Calculated properties

HSE gives Zn at the Si position in tetragonal La1 Mg2 Si2 (P4/mmm) (site fraction 1/16) a substitution energy of 0.64 eV. DFT-LDA gives B at the Si position (site 3 of 4) in monoclinic silica (SiO2) (P21/c) (site fraction 1/16) (remark: doubtful: it includes the strain energy of another functional's geometry) a substitution energy of 3.59 eV. SevenNet-l3i5+D3(BJ) (machine-learned potential) gives Te at the Cl position (site 1 of 2) in monoclinic Au1 Cl2 Cs4 H1 (P2/m) (site fraction 1/8) a substitution energy of 2.73 eV. MACE-MPA-0 (machine-learned potential) predicts that vanadium at the Zr position in cubic N1 Zn3 Zr3 (Fd-3m) (site fraction 1/12) has a substitution energy of 1.01 eV. r²SCAN predicts that Zn at the Si position (site 2 of 3) in hexagonal Mg9 Si5 (P63/m) (site fraction 1/10) has a substitution energy of 0.77 eV. GGA-PBEsol predicts that Sn at the Al position (8-fold site) in trigonal Ag1 Al3 Co1 (P3m1) (site fraction 1/18) has a substitution energy of 0.41 eV. GGA-PBEsol predicts that Sc at the Ta position in cubic Fe4 Ta1 Zn1 (F-43m) (site fraction 1/4) has a substitution energy of -0.02 eV. HSE predicts that Os at the Ir position in tetragonal Ir1 Mo1 O6 (P4/mnc) (site fraction 1/4) (remark: doubtful: the cell isn't fully relaxed) has a substitution energy of -3.29 eV. r²SCAN gives Pb at the In position (12-fold site) in tetragonal Ca1 In5 Zn1 (P4/mmm) (site fraction 1/20) a substitution energy of 0.03 eV. DFT-LDA predicts that Sb substituting for Se (site 3 of 4) in HfZr2TaSe8 (P2/m) (1 in 16) (remark: doubtful: it includes the strain energy of another functional's geometry) has a substitution energy of 1.64 eV. optPBE-vdW predicts that Ca at the Sr position (6-fold site) in rhombohedral strontium orthovanadate (Sr3V2O8) (R-3m) (site fraction 1/12) (remark: doubtful: it includes the strain energy of another functional's geometry) has a substitution energy of 0.37 eV. r2SCAN+SOC predicts that In at the Si position (site 7 of 10) in rhombohedral Ge3 Si10 Sn1 (R3m) (site fraction 1/30) (remark: doubtful: it includes the strain energy of another functional's geometry) has a substitution energy of 0.89 eV. GGA-PBEsol predicts that Ga at the Al position (next to 6 Al and 6 Rh) in hexagonal Al5 Rh2 (P63/mmc) (site fraction 1/20) has a substitution energy of 0.53 eV. GGA-PBEsol gives Zn substituting for Au in PdAu (C2/m) (1 in 18) a substitution energy of -1.07 eV. GGA-PBEsol predicts that Sn at the Al position (site 2 of 5) in monoclinic Al5 As7 In2 (Cm) (site fraction 1/15) (remark: doubtful) has a substitution energy of 1.46 eV. GGA-PBEsol gives Ni substituting for Zn in LaPdZnGe2 (I-4m2) (1 in 5) a substitution energy of -0.19 eV. r²SCAN predicts that Au at the Cu position in NiAs-type SnCu (site fraction 1/16) has a substitution energy of -0.27 eV. DFT-LDA gives Pd at the Zn position in orthorhombic copper zinc silicon sulfide (site fraction 1/4) (remark: doubtful: it includes the strain energy of another functional's geometry) a substitution energy of 1.80 eV. r2SCAN+SOC gives Na at the Zr position in hexagonal Sc3 Zr1 (P-6m2) (site fraction 1/9) (remark: doubtful: it includes the strain energy of another functional's geometry) a substitution energy of 1.45 eV. GGA-PBEsol gives Nb substituting for Ta in K4Ta3BiO12 (Im-3m) (1 in 6) a substitution energy of 0.68 eV. GGA-PBEsol gives Sn at the Al position (site 3 of 4) in trigonal Al8 Hf3 Sc1 (P3m1) (site fraction 1/24) a substitution energy of 0.73 eV. GGA-PBEsol gives O substituting for N (site 3 of 4) in HfTi5N6 (P4/mmm) (1 in 24) a substitution energy of -1.63 eV. r²SCAN gives Sn substituting for In (next to 2 P and 2 Sb) in In5P2AsSb2 (I-4m2) (1 in 25) (remark: doubtful: the k-mesh, or the interpolation on it, may be too coarse) a substitution energy of 0.91 eV. HSE predicts that Sn substituting for Hf in HfSiO4 (I41/amd) (1 in 6) (remark: doubtful: it includes the strain energy of another functional's geometry) has a substitution energy of 7.19 eV. SOGGA predicts that P at the Cu position in orthorhombic dicalcium cuprate (Ca2CuO3) (Immm) (site fraction 1/5) (remark: doubtful: it includes the strain energy of another functional's geometry) has a substitution energy of -1.80 eV. r2SCAN+D3(BJ)-ATM gives Ca at the Mg position in tetragonal Mg1 Pt2 Sr1 Ti1 (I-4m2) (site fraction 1/5) a substitution energy of 0.69 eV. r²SCAN predicts that Hg at the Al position in orthorhombic Al2 Cu5 Ni1 (Fddd) (site fraction 1/8) has a substitution energy of 1.73 eV. PET-OMat-S (machine-learned potential) gives Br at the Te position (site 4 of 4) in rhombohedral Hg1 Te4 Zn3 (R3m) (site fraction 1/16) a substitution energy of 0.14 eV. r²SCAN gives Rh substituting for Al in Ti3Al (P63/mmc) (1 in 6) a substitution energy of 0.53 eV. r²SCAN predicts that Se at the Br position in tetragonal Br4 Cs2 I2 Pd1 (I4/mmm) (site fraction 1/16) (remark: doubtful) has a substitution energy of 1.59 eV. GGA-PBEsol predicts that Ga at the Si position in hexagonal Cu1 La3 S7 Si1 (P63) (site fraction 1/4) has a substitution energy of 1.22 eV. DFT-LDA predicts that Sb at the Te position (3-fold site) in monoclinic Ge2 Se3 Sn2 Te1 (Pm) (site fraction 1/4) (remark: doubtful: it includes the strain energy of another functional's geometry) has a substitution energy of 0.86 eV.